DFT results

Within r²SCAN+rVV10, α-cristobalite SiO2(101) with 4.9 F per nm², after adsorbing 4.9 HF per nm² (1.63 nm² cell) (remark: a rebuilt layer, which a real surface needn't reach; from a provisional projection) is found to have a mean O–Si back-bond ICOHP on the unmodified surface (bonds that stay intact, surface O later lifted and bonded to 1 added H) of -9.11 eV and a bond-averaged ICOHP after modification between a lifted surface O bound to 1 added H and the Si neighbours to which it is still back-bonded of -9.00 eV.

Within r²SCAN+rVV10, F adsorbed on clean Si(100)-p(2×2) with tilted dimers, 6.8 atoms/nm² (in-plane supercell area: 1.18 nm2) (remark: from a provisional projection) is found to have an average back-bond ICOHP to Si before surface modification (bonds that stay intact, surface Si that receives 1 added F) of -5.59 eV and a mean ICOHP of remaining silicon–silicon back bonds after the modification at surface Si attached to 1 added F of -5.50 eV.

Within r²SCAN+rVV10, Si3N4(10-10) (β phase, clean surface + 0.8 adsorbed HCl per nm²) (in-plane supercell area: 1.32 nm2) (remark: a rebuilt layer, which a real surface needn't reach; from a provisional projection) is found to have a baseline mean ICOHP per surviving N–Si back bond, prior to modification, surface N that goes on to bond 1 added H of -10.63 eV and a mean ICOHP per intact N–Si back bond in the modified surface, surface N carrying 1 added H of -8.66 eV.

initially bare CoSi2(111), ending in a Si-Co-Si trilayer, after adsorbing 3.6 H per nm² (in-plane supercell area: 1.10 nm2) was studied in r²SCAN+rVV10 (remark: from a provisional projection), where its baseline mean ICOHP per surviving Co–Si back bond, prior to modification, surface Co that goes on to bond 1 added H equals -2.06 eV and its mean ICOHP per intact Co–Si back bond in the modified surface, surface Co carrying 1 added H equals -1.86 eV.

Within r²SCAN+rVV10, a rearranged form of bare C54-TiSi2(001), after adsorbing 15.3 Cl per nm² (in-plane supercell area: 1.57 nm2) (remark: a rebuilt layer, which a real surface needn't reach; from a provisional projection) is found to have a mean Ti–Si back-bond ICOHP on the unmodified surface (bonds that stay intact, surface Ti later lifted and bonded to 5 added Cl) of -2.03 eV and a bond-averaged ICOHP after modification between a lifted surface Ti bound to 5 added Cl and the Si neighbours to which it is still back-bonded of -2.18 eV.

Within r²SCAN+rVV10, 4H-SiC(0001), with one H on each top Si atom, after adsorbing 6.1 HCl per nm² (in-plane supercell area: 0.98 nm2) (remark: a rebuilt layer, which a real surface needn't reach; from a provisional projection; on the hexagonally stacked one of this polytype's two terraces) is found to have a mean C–Si back-bond ICOHP on the unmodified surface (bonds that stay intact, surface C later lifted and bonded to 1 added H) of -7.02 eV and a bond-averaged ICOHP after modification between a lifted surface C bound to 1 added H and the Si neighbours to which it is still back-bonded of -7.02 eV.